Simulation summary

formula	symmetry	theory	remark	density of states within about 0.4 eV of the Fermi level [states/eV per atom]
Ba4Mg8SnBiAs6	I-42m	PBEsol	-	0.469
MgTiRh4Zn2	I-4m2	r2SCAN+SOC	-	0.385
C8H6N2O2Te4	P-1	r2SCAN+D3(BJ)-ATM	-	0.089
Mo3Si4C7	R3m	PBEsol	doubtful: the average over energy may be far from the value at the Fermi level itself, and can even change the other way	0.356